DFT results

- Pb4CdSnTe6 [P-3m1], point defect In(Pb) (site 2 of 2), substitution level 1/12: LDA calculated width of the largest electronic gap close to EF 0.240 eV, calculated energy gap between occupied and unoccupied states 0.000 eV